Calculated properties

| compound | case | method | remark | result |
|---|---|---|---|---|
| α-cristobalite SiO₂(101) slab bearing 4.9 single silanols (≡Si-OH) per square nanometer of surface | band of the Si-O stretch of OH bonded to Si (the lower in wavenumber of 2 such; one mode per cell) at the reacting site after the step Zn-O-H* + Hf(NMe2)4 → Zn-O-Hf(NMe2)3* + HNMe2 (earlier: ZnMe2 binds at O-H and loses Me as CH4, then H2O replaces the grafted group's Me with OH, releasing CH4), 1.6 nm² surface cell | GGA-PBEsol | not checked against measurements; the product may have lower forms; rough, from few k-points | in-plane IR intensity per cell (x + y) 120 km/mol |
| hydroxylated (0001) surface of α-Al₂O₃ at a bridging OH coverage of 15.3 nm⁻² | band of the symmetric C-H stretch of CH2 bonded to C and Si (one mode per cell) at the reacting site after the step O-H* + Si(nPr)Cl3 → O-Si(nPr)Cl2* + HCl, 1.4 nm² surface cell | r²SCAN+rVV10 | not checked against measurements; the product may have lower forms | absolute IR intensity A per cell (E-field perpendicular to the surface) 3.5 km/mol |
| clean Mo(110) | band of the wag of NH2 bonded to two Mo (mixed with the twist of NH2 bonded to two Mo; the higher in wavenumber of 2 such; one mode per cell) at the reacting site after the step N2H4 → NH2* + NH2* (N2H4 dissociates at its N-N bond), 1.1 nm² surface cell | rev-vdW-DF2 | not checked against measurements; the product may have lower forms | absolute IR intensity A per cell (E-field perpendicular to the surface) 0.1 km/mol |
| GaAs(100)-(2×2), ending in As dimers with one H each | band of the As-H stretch of AsH bonded to As and two Ga (4 modes per cell), 1.3 nm² surface cell | r²SCAN+rVV10 | not checked against measurements | absolute IR intensity A per cell (E-field perpendicular to the surface) 39 km/mol |
| otherwise H-covered Si(110) | band of the Si-H stretch of SiH2 bonded to Ge and Si (2 modes per cell) at the reacting site after the step Si2H6(g) → Si2H5* + H* (at two bonded surface atoms (bare Si and bare Ge)), 1.3 nm² cell | rev-vdW-DF2 | not checked against measurements; the product may have lower forms | absolute IR intensity A per cell (E-field perpendicular to the surface) 10 km/mol |
| amorphous InGaZnO₄ surface carrying 6.9 × 10¹⁴ OH/cm² | band of the symmetric Si-Cl stretch of Cl bonded to Si (mixed with the Si-Si stretch of Si bonded to three Cl and Si; the highest in wavenumber of 3 such; one mode per cell) at the reacting site after the step O-H* + Si2Cl6 → O-Si(SiCl3)Cl2* + HCl (SiCl3 = trichlorosilyl), 1.2 nm² surface cell | rev-vdW-DF2 | not checked against measurements; one small patch, and a learned potential made the glass; the product may have lower forms | absolute IR intensity A per cell (E-field perpendicular to the surface) 6.7 km/mol |
| Ir(111), with a quarter layer of O in fcc hollows (2×2) | band of the C-C stretch of CH bonded to two C and Pt (mixed with the scissor of CH2 bonded to C and Ir; the lower in wavenumber of 2 such; one mode per cell) at the reacting site after the step Pt(MeCp)Me3 → C9H15Pt* + H* (Pt(MeCp)Me3 dissociates at a C-H bond of the ring's methyl), 1.0 nm² surface cell | r²SCAN+rVV10 | not checked against measurements; the product may have lower forms | absolute IR intensity A per cell (E-field perpendicular to the surface) 10 km/mol |
| bare Ru(0001) | band of the up-and-down vibration of H bonded to three Ru (the lower in wavenumber of 2 such; one mode per cell) at the reacting site after the step SiH2* → SiH* + H* (earlier: SiH4 dissociates at its bond to H, then the fragment gives H to the face), 1.0 nm² cell | GGA-PBEsol | not checked against measurements; one H had left the Si atom beforehand, which the equation doesn't show; the product may have lower forms | absolute IR intensity A per cell (E-field perpendicular to the surface) 0.0 km/mol |
| β-Si3N4(0001) with 6.0 NH2 and 6.0 NH per nm² | band of the N-H stretch of hydrogen-bonded NH bonded to two Si (one mode per cell) at the reacting site after the step N-H* + HfI4 → N-HfI3* + HI, 1.5 nm² cell | rev-vdW-DF2 | not checked against measurements; the product may have lower forms | absolute IR intensity A per cell (E-field perpendicular to the surface) 38 km/mol |
| rutile-phase SnO₂(110), clean | band of the antisymmetric Sn-O stretch of O bonded to Mo and three Sn (the higher in wavenumber of 2 such; one mode per cell) at the reacting site after the step MoO2Cl2 → MoO2Cl* + Cl*, 1.3 nm² surface cell | r²SCAN+rVV10 | not checked against measurements; the product may have lower forms; less sure, as it couples to atoms that were held | absolute IR intensity A per cell (E-field perpendicular to the surface) 0.9 km/mol |
| hydroxylated m-HfO₂(1̄11) surface (OH coverage: 2.3 nm⁻² terminal, 2.3 nm⁻² bridging) | band of the skeletal bend at N bonded to two C, Hf and Si (mixed with the skeletal bend at Si bonded to two C, N and O; Hf-O stretch of O bonded to Hf and Si; one mode per cell) at the reacting site after the step O-H* + SiMe2(NMe2)2 → O-SiMe2(NMe2)* + HNMe2, 1.3 nm² surface cell | rev-vdW-DF2 | not checked against measurements; the product may have lower forms | absolute IR intensity A per cell (E-field perpendicular to the surface) 0.4 km/mol |
| Si0.5Ge0.5(100), with OH on each dimer's Si and H on its Ge, on alternate sides of the row | band of the bend of OH bonded to Si (mixed with the Si-O stretch of OH bonded to Si; motion of the slab's own bonds; one mode per cell) at the reacting site after the step O-H* + Hf(NMe2)4 → O-Hf(NMe2)3* + HNMe2, 1.2 nm² cell | GGA-PBEsol | not checked against measurements; one random arrangement of the alloy; the product may have lower forms | absolute IR intensity A per cell (E-field perpendicular to the surface) 0.1 km/mol |